Simulation summary

Compound & Space group & System & Functional & Remark & Result \\
\hline
monoclinic ZrO$_{2}$ (P21/c) alloyed with Ce at 6.25% of the metal sites & - & fully relaxed Zr$_{30}$Ce$_{2}$O$_{64}$ supercell, one special quasi-random structure & HSE06 on r2SCAN+rVV10 geometries & not checked against measurements & computed bandgap (counting any defect levels) 4.1 eV \\
the gas-phase reaction Si(CH3)3(N(C(CH3)(NCH(CH3)2))(CH(CH3)2)) → Si(CH3)3(N(C(CH3)(NH))(CH(CH3)2)) + CH3CHCH2 & - & - & transition-state theory on r2SCAN-D4//PBE0-D3(BJ) with Lindemann falloff & the same calculation in ωB97M-V missed its lab check on main-group rates & log10 k (s⁻¹) at 300 °C in 100 Pa N$_{2}$ -9.8 \\
interstitial B at the tetragonal WSi$_{2}$(110)/Si-terminated 3C-SiC(111) coincidence interface & - & one solute atom per 0.71 nm², with SiC strained -1.7% and -2.5% to fit a 4:9 surface-cell match at 0.2° rotation & r2SCAN & this method missed its lab check; an idealized interface, with no sites tried inside the SiC; includes a transfer of charge that parted faces wouldn't have & Rice-Wang strengthening energy per solute atom (positive = strengthening, negative = embrittling), solute remaining on the SiC surface -1.21 eV; W$_{sep}$(segregated) − W$_{sep}$(clean) per unit area, solute on the SiC fracture surface -0.27 J m-2 \\
LuRu & No. 221 & - & LAK & not checked against measurements & total Fermi surface area, summed over both spins 41.8 Å⁻²; average Fermi velocity 8.02 ×10⁵ m/s; Fermi-level DOS per atom 0.662 states/(eV atom) \\
a free-standing (110) film of 8 cation layers cut from cubic (fluorite, Fm-3m) CeO2 & - & with 6 H2O taken up on each face per 42 Å² cell & r2SCAN+rVV10 & not checked against measurements & avg. bond length (cation layer no. 1 from the surface, top/bottom avg.) 2.342 Å; avg. bond length (cation layer no. 2 from the surface, top/bottom avg.) 2.345 Å; avg. bond length (cation layer no. 3 from the surface, top/bottom avg.) 2.351 Å; avg. bond length (cation layer no. 4 from the surface, top/bottom avg.) 2.350 Å \\
opening of the surface-bound cyclo[BBB] ring into an adsorbed BBB chain on the (110) face of molybdenum & - & - & r2SCAN+rVV10//rev-vdW-DF2 & not checked against measurements & ΔE of reaction with adsorbates at infinite separation -0.98 eV \\
clean cobalt (0001) surface & - & ordered monolayer of the phosphonic acid C11H25O3P (R-PO(OH)2 → RPO3H* + ½ H2, R = undecyl), coverage 4.76 molecules nm⁻², 1 per surface cell & r2SCAN+rVV10 on rev-vdW-DF2 geometries & not checked against measurements; uncertain by about 0.2 μB & coating-induced spin moment change of the ferromagnetic slab 0.3 μB per molecule \\
a-InGaZnO$_{4}$ at a low density of 5.24 g/cm³ & - & O atom (bonded to 2 Ga and 1 Zn; 3.77 Å from the defect) at interstitial H (charge -1; as a hydroxyl; nearest metals Ga at 2.4 Å, Zn at 2.5 Å, Ga at 2.6 Å, Zn at 2.6 Å and Zn at 3.0 Å) & LAK on r2SCAN geometries & such values missed their lab check; a learned potential made the glass; metals trap two of the electrons, and in HSE06 such forms are almost never as stable as charge +1; includes a lasting rearrangement of the glass & nuclear quadrupole coupling constant C_Q of ¹⁷O 5.10 MHz \\
gaseous 4-MeOC6H4NH2 & - & name: 4-methoxyaniline & ωB97X-D3(BJ) & - & ZPVE 4.112 eV \\
amorphous indium gallium zinc oxide with an atomic ratio of In:Ga:Zn = 1:3:2 & - & O atom (bonded to 3 Ga; 3.31 Å from the defect) at an O vacancy holding one H (charge +1; as H on metal; the missing O was bonded to 2 Ga and 1 Zn; nearest metals Ga at 1.7 Å, Zn at 1.9 Å, Ga at 2.1 Å, Ga at 2.9 Å and In at 3.5 Å) & r2SCAN & such values missed their lab check; a learned potential made the glass & nuclear quadrupole coupling constant C_Q of ¹⁷O 6.21 MHz; asymmetry η$_{Q}$ of the quadrupole coupling tensor 0.64 \\
zirconium mononitride & No. 225 & Si diffusion via vacancies, substituting for N, as a complex with a vacant N site & optB86b-vdW on r2SCAN geometries & the same calculation in r2SCAN missed its lab check & activation energy for diffusion with a frozen-in vacancy concentration 3.22 eV \\
CH$_{2}$CCHCCH(ads) → CHCCHCCH(ads) + H(ads) on Al-terminated RuAl(100) & - & - & harmonic transition-state theory on RPBE//rev-vdW-DF2 & - & log10 k$_{f}$(200 °C) in s⁻¹ 3.1; log10 k$_{f}$(300 °C) in s⁻¹ 4.8; log10 k$_{f}$(400 °C) in s⁻¹ 6.1; log10(k$_{rev}$/s⁻¹) at 300 °C, per site at unit coverages 4.5; log10 of the fraction of gas-phase collisions with the surface that lead to reaction at 300 °C -0.3 \\
reaction Co(Cp)* → Co(cyclo[CCHCHCHCH])* + H* on Al/Co-terminated CoAl(110) & - & - & harmonic transition-state theory on rev-vdW-DF2 & this method missed its lab check on barriers & log10 k$_{f}$(200 °C) in s⁻¹ 2.7; log10 k$_{f}$(300 °C) in s⁻¹ 4.3; log10 k$_{f}$(400 °C) in s⁻¹ 5.5; log10(k$_{rev}$/s⁻¹) at 300 °C, per site at unit coverages 6.8 \\
gas-phase bond fission of RhH(PF$_{3}$) yielding Rh(PF$_{3}$) + H & - & - & PBE0-D3(BJ)//ωB97X-D3(BJ) & not checked against measurements & bond dissociation energy at 0 K 2.66 eV \\
gas-phase reaction GeMeF3 → GeF3 + Me & - & - & a collision-limit estimate on ωB97M(2)//PBE0-D3(BJ) & not checked against measurements & log10 of an upper bound on the high-pressure rate constant in s⁻¹ at 200 °C -21.9; log10 of an upper bound on the high-pressure rate constant in s⁻¹ at 300 °C -14.9; log10 of an upper bound on the high-pressure rate constant in s⁻¹ at 400 °C -10.0 \\
dried a-SiO$_{2}$ with strained, exposed Si atoms and 1.4 free OH groups per nm² & - & O atom (bonded to H and O; donating an H bond to O) of intact adsorbed H2O2, surface concentration Γ = 0.69 nm⁻² & r2SCAN ΔSCF on r2SCAN+rVV10 geometries & its lab check passed, but had no case like this; one small patch, and a learned potential made the glass; the surface is metastable, as it has a lower form; less sure, as electrons probably drifted into a level that the hole pulls down & O 1s binding energy (referenced to the vacuum level of the adsorbate-free surface, calibrated to one measured line) 540.12 eV; O 1s chemical shift referenced to the substrate's own O 1s line 1.95 eV; final-state term of ΔE$_{B}$(O 1s) relative to the substrate peak 0.01 eV \\
breakup of surface-bound CH$_{3}$NH into surface-bound CH$_{3}$N and H fragments on (021)-oriented, Si-terminated C49 TiSi$_{2}$ (crystal axes chosen so that a < c < b) & - & - & rev-vdW-DF2 & not checked against measurements & ΔE of reaction with adsorbates at infinite separation 0.05 eV \\
the gas-phase dissociation SnH(NMe2)⁺ → Sn(NMe2) + H⁺ & - & - & ωB97M-V//ωB97X-D3(BJ) & not checked against measurements & energy of dissociation at 0 K 8.45 eV \\
reaction Ru(C2H5)Cp(CO)2* → Ru(cyclo[CCHCHCHCH])(C2H5)(CO)2* + H* on Ru(10-11) & - & - & RPBE//rev-vdW-DF2 & - & E$_{a}$ from the adsorbed reactant 0.51 eV; saddle-point energy with respect to the gaseous reactant -0.18 eV \\
loss of H$_{2}$O from Pt(CO)$_{2}$(OH$_{2}$) to give Pt(CO)$_{2}$ in the gas phase & - & - & PBE0-D3(BJ)//ωB97X-D3(BJ) & not checked against measurements & bond dissociation energy at 0 K 0.13 eV \\
pristine W(110) & - & reaction [C4H11OSi]* + Hf(NMe2)4 → NMe2* + [C4H11OSi]Hf(NMe2)3* (Hf(NMe2)4 = tetrakis(dimethylamido)hafnium) at a full inhibitor layer of methoxytrimethylsilane (bound by SiMe3(OMe) → SiC4H11O* + ½ H2; 2.7 per nm²), 1.48 nm² surface unit cell, gas-phase pressure of 10 Pa & transition-state theory on optB88-vdW//r2SCAN+rVV10 & not checked against measurements; an unconfirmed saddle; with estimated vibrations & lg(k/s⁻¹) for the reaction starting from the adsorbed state, 250 °C -9.9 \\
single In atom on free-standing monolayer 1H-MoS$_{2}$ with a V_MoS3 vacancy complex (one Mo and three neighbouring S, cut from the upper face) & - & - & HSE06+rVV10 on r2SCAN+rVV10 geometries & not checked against measurements; leaving the opening costs more & penetration barrier from above, relative to the landing site 0.54 eV; ΔE‡ for upward passage through the sheet, relative to the landing site on the lower face 0.51 eV \\
clean NiSi(010) (Pnma setting, b the shortest axis) & - & C atom (bonded to H and 2 C, and to Si of the surface) of intact adsorbed thiophene, surface concentration Γ = 0.89 nm⁻² & r2SCAN ΔSCF on r2SCAN+rVV10 geometries & not checked against measurements; the thin slab distorts; the surface is metastable, as it has a lower form & core-level C 1s binding-energy shift (relative to C bonded to H and 2 C in gaseous thiophene, after adding the adsorbate-free surface's work function) -1.28 eV; initial-state part of the C 1s shift (relative to C bonded to H and 2 C in gaseous thiophene, after adding the adsorbate-free surface's work function) 1.38 eV; final-state (screening) part of the C 1s shift (relative to C bonded to H and 2 C in gaseous thiophene, after adding the adsorbate-free surface's work function) -2.66 eV \\
the gas-phase dissociative ionization e⁻ + Zr(NH2)4 → Zr(NH2)3⁺ + NH2 + 2 e⁻ & - & - & ωB97M-V//ωB97X-D3(BJ) & not checked against measurements & thermodynamic threshold (T = 0 K) 9.99 eV \\